Calculated properties

Within r2SCAN+U, inverse spinel lithium tetrafluoronickelate(II) (space group #91) (remark: the magnetic order is undecided) is found to have a largest atomic moment of 1.74 μB, a magnetisation of 0.33 T and a lead of parallel spins over the best other order of -0.2 meV per magnetic atom.
Within derived from r2SCAN and from the RPA on formation and cohesion (on r2SCAN's orbitals), titanium aluminum carbide 312 MAX phase is found to have an excess of the RPA's formation energy over the functional's of 0.063 eV per atom.
BaErCuSe3 (space group Cmcm) was studied in HSE (remark: 4f levels left out), where its calculated band gap equals 1.81 eV.
Within HSE, As2Na8Te (space group #166) is found to have a calculated band gap of 1.06 eV.
Experiment gives Si3N4 (P31c) a cohesive energy of 3993.2 kJ/mol (α). alpha-silicon nitride was studied in diffusion Monte Carlo on cohesion (with LDA's fixed nodes), where its cohesive energy by diffusion Monte Carlo equals 6.098 eV per atom.
Within r2SCAN+rVV10, Sc3SiTe2 (space group #12) is found to have a calculated band gap of 0.00 eV.
Within r2SCAN+rVV10, a PtS-type platinum(II) oxide(210) slab is found to have a surface energy of 1.43 J/m².
Within r²SCAN, MnS4Y2 (space group #36) is found to have a bulk modulus of 76 GPa.
sodium yttrium bromide (space group #14) was studied in diffusion Monte Carlo on cohesion (with LDA's fixed nodes), where its cohesive energy by diffusion Monte Carlo equals 3.59 eV per atom.
LaNiO6RuSr (space group #7) was studied in r²SCAN, where its net moment equals 0.00 μB per atom.
CoTa3S6 (space group P6322) was studied in r²SCAN (remark: the magnetic order is undecided), where its net moment equals 0.00 μB per atom.
Cs2O13P4V (space group #107) was studied in r2SCAN+DMFT on the frontier bands at 600 K, paramagnetic, where its gap of the paramagnet by DMFT on the frontier bands equals 6.87 eV and its lasting local moment by DMFT on the frontier bands equals 1 μB.
Within HSE, Li2SrSiSe4 (space group I-42m) is found to have a calculated least direct gap of 2.81 eV.
FeSiB (space group C2/m) was studied in r2SCAN+DMFT at 600 K with a fixed double counting, paramagnetic, where its paramagnet's gap by DMFT equals 0.0 eV, its largest instantaneous local moment along one axis by DMFT equals 1.66 μB and its paramagnet's largest lasting local moment along one axis by DMFT equals 0.45 μB.
Within r2SCAN+DMFT at 600 K with a fixed double counting, D03 Co3Fe (double counting: fixed, bands: r2scan, kelvin: 600) is found to have a magnetic ions' share of the states at the poorer edge of the gap by DMFT, taken as 0 if there is no gap or a wide band sets it of 0.00 % and a mean lasting moment of the Fe atoms by DMFT of 2.22 μB.
Cs4CrSe4 (space group P42/nmc) was studied in r2SCAN+rVV10, where its volume equals 39.6 Å³ per atom.
Within r²SCAN, a Ge2MnRh4(01-18) slab (space group #166) is found to have a surface energy of 1.72 J/m².
Within r²SCAN, SSeY2 (space group #160) is found to have a density of 5.28 g/cm³, an energy above competing phases of -7 meV/atom, a cohesive energy of 5.58 eV/atom and a states at Fermi level of 0.12 per eV per atom.
FeNi2B (space group Pnma) was studied in r²SCAN, where its largest atomic moment equals 2.76 μB, its magnetisation equals 1.01 T, its size of the spin polarisation at Fermi level equals 39 % and its lead of parallel spins over the best other order equals 34 meV per magnetic atom.
Within HSE, BaLa2O7Sc2 (space group #136) is found to have a volume of 14.5 Å³ per atom.
a B6Nb2Ta3(111) slab (space group #65) was studied in r²SCAN, where its work function equals 4.26 eV.
CdCsNaS2 (space group #119) was studied in HSE, where its calculated band gap equals 2.72 eV.
Mn2O8Sn3 (space group #186) was studied in r²SCAN, where its calculated band gap equals 0.28 eV.
Within r2SCAN+U, manganochromite (manganese chromite) is found to have a shear modulus of 71 GPa and a Young's modulus of 189 GPa.
MgZn2S3 (space group Cmc21) was studied in the RPA on the volume (on r2SCAN's orbitals), where its volume by the RPA equals 20.58 Å³ per atom.
Within r²SCAN, TiCrAs (space group P-62m) is found to have a volume of 14.9 Å³ per atom.
Within r²SCAN, spinel Lu2MnSe4 is found to have a density of 6.43 g/cm³, an energy above competing phases of 1 meV/atom and a cohesive energy of 4.90 eV/atom.
Ag2MnSe4Si (space group #7) was studied in HSE, where its energy of formation equals -0.56 eV per atom.
Measurements on ZnSe0.5Te0.5 (alloy, F-43m) find a band gap of 2.3 eV. Within HSEsol, Zn2TeSe (space group P-4m2) is found to have a calculated band gap of 1.88 eV.
Within HSE, Co2K6O5 (space group #136) is found to have a calculated band gap of 2.91 eV.
Within r²SCAN, ZrCu2P2 (space group P-3m1) is found to have a volume of 15.4 Å³ per atom.
a GeMoO4(100) slab (space group #109) was studied in r²SCAN, where its work function equals 5.12 eV.